Compound	Case	Theory	Remark	Quadrupole coupling C_Q of ¹⁷O [MHz]	Field-gradient asymmetry η
low-density a-InGaZnO4 model with ρ = 5.53 g·cm⁻³	O atom (bonded to 3 In at 2.03 to 2.10 Å), sample 4, generated by quenching, no defect introduced	DFT-r2SCAN	such values missed their lab check; a learned potential made the glass	3.67	0.61